Computed values

When TmNiC2 (Amm2) is calculated with r2SCAN meta-GGA, the mean Tm Bader volume is 13.3 Å^3, the mean Ni Bader volume is 12.0 Å^3 and the mean C Bader volume is 10.5 Å^3.
When hexagonal Cr3 In1 Se3 (P6₃/m, #176) is calculated with r2SCAN meta-GGA, the mean In Bader volume is 27.9 Å^3, the mean Cr Bader volume is 13.2 Å^3 and the mean Se Bader volume is 29.4 Å^3.
We ran r2SCAN meta-GGA on tetragonal Ag1 Au1 Pd1 Sc1 (I4̄m2, #119) and found that its mean Sc Bader volume is 10.3 Å^3, its mean Pd Bader volume is 18.6 Å^3, its mean Ag Bader volume is 17.6 Å^3 and its mean Au Bader volume is 21.4 Å^3.
When monoclinic C₁₃H₁₄N₂O₂S (P2₁, #4) is calculated with r2SCAN+rVV10, the mean C Bader volume is 10.7 Å^3, the mean H Bader volume is 6.3 Å^3, the mean O Bader volume is 19.2 Å^3, the mean N Bader volume is 13.1 Å^3 and the mean S Bader volume is 6.9 Å^3.
We ran r2SCAN+rVV10 on tetragonal Bi8 La4 Rh3 (P4̄m2, #115) and found that its mean La Bader volume is 23.3 Å^3, its mean Rh Bader volume is 21.0 Å^3 and its mean Bi Bader volume is 33.4 Å^3.
We ran r2SCAN+rVV10 on orthorhombic Eu1 Te4 U1 (Imm2, #44) and found that its mean Eu Bader volume is 20.1 Å^3, its mean U Bader volume is 22.0 Å^3 and its mean Te Bader volume is 36.8 Å^3.
We ran r2SCAN meta-GGA on monoclinic Na1 P2 S6 Sb1 (P2₁, #4) and found that its mean Na Bader volume is 10.6 Å^3, its mean Sb Bader volume is 22.2 Å^3, its mean P Bader volume is 10.8 Å^3 and its mean S Bader volume is 30.5 Å^3.
When hexagonal Ge3 Sc10 Te3 (P6̄2m, #189) is calculated with r2SCAN meta-GGA, the mean Sc Bader volume is 14.0 Å^3, the mean Ge Bader volume is 32.6 Å^3 and the mean Te Bader volume is 34.5 Å^3.
When Nb6VPt (Pm-3) is calculated with r2SCAN meta-GGA, the mean Nb Bader volume is 16.7 Å^3, the mean V Bader volume is 14.4 Å^3 and the mean Pt Bader volume is 23.7 Å^3.
When tetragonal Ca1 Ru4 Y5 (P4/mmm, #123) is calculated with r2SCAN meta-GGA, the mean Ca Bader volume is 21.9 Å^3, the mean Y Bader volume is 18.1 Å^3 and the mean Ru Bader volume is 27.4 Å^3.
When Sr2RhPdH6 (I4/mmm) is calculated with r2SCAN meta-GGA, the mean Sr Bader volume is 17.2 Å^3, the mean Rh Bader volume is 18.3 Å^3, the mean Pd Bader volume is 20.6 Å^3 and the mean H Bader volume is 6.2 Å^3.
We ran r2SCAN meta-GGA on orthorhombic K2 Pd1 S2 (Immm, #71) and found that its mean K Bader volume is 20.6 Å^3, its mean Pd Bader volume is 21.4 Å^3 and its mean S Bader volume is 29.1 Å^3.
When rhombohedral Cs2 Ni1 O12 U3 (R3̄m, #166) is calculated with r2SCAN+U, the mean Cs Bader volume is 38.0 Å^3, the mean Ni Bader volume is 6.6 Å^3, the mean U Bader volume is 14.2 Å^3 and the mean O Bader volume is 15.2 Å^3.
We ran r2SCAN meta-GGA on orthorhombic O1 Rh1 Zr3 (Cmcm, #63) and found that its mean Zr Bader volume is 15.6 Å^3, its mean Rh Bader volume is 26.1 Å^3 and its mean O Bader volume is 11.1 Å^3.
We ran r2SCAN meta-GGA on FeRhSi (P4/nmm) and found that its mean Fe Bader volume is 10.5 Å^3, its mean Rh Bader volume is 16.3 Å^3 and its mean Si Bader volume is 11.2 Å^3.
When orthorhombic Ca2 S4 Si1 (Fddd, #70) is calculated with r2SCAN meta-GGA, the mean Ca Bader volume is 14.5 Å^3, the mean Si Bader volume is 5.6 Å^3 and the mean S Bader volume is 33.6 Å^3.